DFT results

Q: What does HSE06 hybrid DFT give for the (1 1 0) surface plane of LaYAgZn [F-43m] (12.9-Å-thick slab)?
A: The E_vac − EF is 3.15 eV.

Q: What does r²SCAN+SOC give for Zr replacing Sc (Zr_{Sc}) (12-fold site) in Y₂Sc₂O [P4/mmm] (1 out of 12)?
A: The density of electronic states g(E) within roughly 0.4 eV on either side of the Fermi level is 1.051 states/eV per atom.

Task: estimate the DFT (PBEsol) result for Rh substituting for Mo in A15 Mo3Si [Pm-3n] (1 in 24).
Answer: substitution energy E_sub 0.76 eV

Q: What does PET-OMAD-S (machine-learned potential) give for the (110) surface of La5RuSe4 [I4/m] (13.4 Å film)?
A: The specific surface energy is 0.60 J/m².

Task: estimate the HSE06 hybrid DFT result for Rh₉BiP₅ [P1] (dopant pair: middle).
Answer: density of electronic states g(E) within roughly 0.4 eV on either side of the Fermi level 0.242 states/eV per atom

Q: What does HISS give for the (11-20) surface plane of SrYPt₂P₂ [P-3m1] (6.1-Å-thick slab)?
A: The E_vac − EF is 4.19 eV.

Q: What does r²SCAN+SOC give for the (10-10) surface plane of MgZrSb₂ [P-3m1] (14.1-Å-thick slab)?
A: The computed energy band gap is 0.00 eV.

Q: What does r2SCAN meta-GGA give for a neutral vacant Al site (Vac_{Al}) (site 1 of 3) in Ga₅Al₃P₂As₆ [Pm] (32 atoms per supercell) (remark: doubtful: the moment doesn't fit the electron count, so bands are partly filled on this k-mesh)?
A: The total spin moment per cell is 0.672 μB and the largest local magnetic moment (spin contribution) is 0.326 μB.

Q: What does HSE06 hybrid DFT give for the (1 0 1) surface plane of Sc₂HfIn₃ [P4/mmm] (9.2-Å-thick slab) (remark: doubtful: it includes the strain energy of another functional's geometry)?
A: The specific surface energy is 1.34 J/m².

Q: What does DFT (PBEsol) give for the (0 0 1) surface plane of MgCd₂SSe₂ [Immm] (11.7-Å-thick slab)?
A: The electron affinity (EA) is 5.25 eV.

Task: estimate the r2SCAN meta-GGA result for Pd replacing Pt (Pd_{Pt}) (site 3 of 4) in HfPt₉Zn₂ [P4/mmm] (1 out of 18).
Answer: density of electronic states g(E) within roughly 0.4 eV on either side of the Fermi level 0.669 states/eV per atom

Task: estimate the DFT (PBEsol) result for the (010) surface of RaAg2SnS4 [I222] (3.6 Å film).
Answer: specific surface energy 0.27 J/m²